DFT results

formula, system, method, remark, stable charge across the gap of amorphous InGaZnO4 [e]
V_O + F near the interface of a-Al2O3 on a-InGaZnO4, distance from interface 2 into the amorphous InGaZnO4: 1.6 Å, HISS, one site in one model; shallow levels aren't counted, 1
oxygen vacancy near the a-SiO2/a-InGaZnO4 interface, "1.3 Å from interface 1 in a-InGaZnO4, coordinated by 1 Ga and 2 In", r²SCAN, one site in one model; shallow levels aren't counted; a lower structure may be missing, 2
oxygen vacancy near the a-HfO2/a-InGaZnO4 interface, "1.8 Å from interface 2 in a-HfO2, coordinated by 3 Hf", TASK, one site in one model; shallow levels aren't counted; the defect moves or rebonds away from this site; a lower structure may be missing, 2